1. AgIn2AlF6 (Fm-3m): r2SCAN hole conductivity effective mass (directional harmonic mean) 1.954 mₑ, Γ-point frequency of the computational cell's topmost phonon branch 562.8 cm-1